free-standing Hf0.5Zr0.5O2 slab (parent phase: polar orthorhombic Pca21, orientation: (111), cation layers: 5), polar axis c, Hf and Zr in alternate planes, with 4 H2O taken up on each face and 1 × (H⁺ taken off on the positive face and H⁺ added on the negative face) per 45 Å² cell; r2SCAN on r2SCAN+rVV10 geometries (remark: not checked against measurements; some molecules are loosely bound and turn easily; sensitive to the arrangement of H); vacuum level at the polarization's positive face minus that at its negative face: 0.68 eV
free-standing HfO2 slab (parent phase: polar orthorhombic Pca21, orientation: (011), cation layers: 4), polar axis c, bare; r2SCAN+rVV10 (remark: not checked against measurements; it may have no barrier to the lower form; only metastable); vacuum level at the polarization's positive face minus that at its negative face: -0.68 eV
free-standing ZrO2 slab (parent phase: polar orthorhombic Pca21, orientation: (011), cation layers: 8), polar axis c, with 4 H2O taken up on each face per 38 Å² cell; PBEsol on r2SCAN+rVV10 geometries (remark: not checked against measurements; some molecules are loosely bound and turn easily; sensitive to the arrangement of H); vacuum level at the polarization's positive face minus that at its negative face: -0.68 eV
isolated AlN(0001) slab of 6 cation planes built from the P6_3mc wurtzite phase, 2×2 cell, with 4 × (Cl⁻ added on the positive face and H⁺ added on the negative face) per 33 Å² cell; PBEsol on r2SCAN+rVV10 geometries (remark: not checked against measurements; unsure, as the film's gap is nearly or fully closed in r2SCAN+rVV10; sensitive to the arrangement of H); vacuum level at the polarization's positive face minus that at its negative face: 4.70 eV